DFT results

crystal, space group, theory, reflectance (λ = 450 nm) [%], reflectance (λ = 550 nm) [%], reflectance (λ = 633 nm) [%], reflectance (λ = 650 nm) [%]
SrPtCd, Pnma, DFT (r2SCAN), 49, 47, 52, 53
SrRh4Zn8, I4/mmm, DFT (r2SCAN), 47, 49, 54, 55